First-principles data

formula & space group & system & method & remark & result \\
\hline
rhombohedral ordered AlP$_{0.5}$As$_{0.5}$ & R3m & Se$_{\mathrm{P}}$, 1 out of 7 & PBE+D3(BJ) & doubtful: it includes the strain energy of another functional's geometry & substitution energy 0.72 eV \\
orthorhombic intermetallic PdPt$_{5}$ZnAl & I2$_{1}$2$_{1}$2$_{1}$ & - & PET-OMat-S (machine-learned potential) & - & transverse speed of sound in a polycrystal 1.936 km/s; elastic Debye temperature 262.8 K \\
Ga4As2BrCl & Pm & - & DFT-LDA & - & calculated band gap 0.85 eV \\
monoclinic In$_{5}$AlAs$_{2}$Sb$_{4}$ & Pm & - & PET-OMAD-S (machine-learned potential) & - & shear modulus (Hill average) 22.02 GPa; Young's modulus (Hill average) 56.96 GPa; Poisson's ratio (Hill average) 0.293; Vickers hardness (empirical estimate) 3.325 GPa; longitudinal speed of sound in a polycrystal 3.716 km/s; transverse speed of sound in a polycrystal 2.010 km/s \\